formula	symmetry	case	method	E_vac − E_VBM [eV]	lab value
H4NI phase III	-	2D sheet, 2 layers	HISS	7.71	-
zinc selenide (1 0 0) surface	Pmmn	6.0 Å film	PBEsol	5.89	ZnSe (F-43m): ionisation energy 6.82 eV (vacuum-cleaved surface)
MgLa2HfO6	-	(11-20)-oriented film, about 11 Å thick, with Se for the outermost O	SG4	6.68	-
AlB2N3	P63/mcm	2D sheet, 2 layers	N12	5.12	-
Ca2GeS4 (0 1 0) surface	Fddd	12.1 Å film	LDA	6.25	-
Cs2In2As2O (0 1 0) surface	C2/m	6.5 Å film	PBEsol	3.88	-
Sc2Se3	P21/m	(010) surface, 13.3 Å film	PBEsol	5.61	-
BaO6Cl2 (0 1 0) surface	Fdd2	6.7 Å film	r2SCAN+rVV10	7.42	-
InAl2Sb3 (0 1 0) surface	Imm2	20.0 Å film	TPSS	4.72	-
AcLaS4 (0 1 0) surface	Cm	7.7 Å film	HISS+SOC	5.22	-
alpha-lithium magnesium nitride (1 1 0) surface	F-43m	5.3 Å film	WC	3.65	-
InAlBSb3 (0 1 0) surface	Cm	4.2 Å film	r2SCAN	5.10	-